r2SCAN gives the (100) surface plane of AuCu8 (space group I4/mmm) (11.6 Å thick film) a density of states within about 0.2 eV of the Fermi level of 0.280 states/eV per atom.
r2SCAN predicts that the (001) surface plane of V3Mo (space group Cmcm) (4.3 Å thick film) has a density of states within about 0.2 eV of the Fermi level of 1.382 states/eV per atom.